{"compound": "Mo(NH)F5* → Mo(NH)F4* + F* on the Mo/N-terminated β-Mo2N(001) surface", "method": "r2SCAN+rVV10//rev-vdW-DF2", "remark": "this method puts whole depositions too far uphill; may include the slab's own magnetism", "reaction energy (each species adsorbed separately) [eV]": -2.16}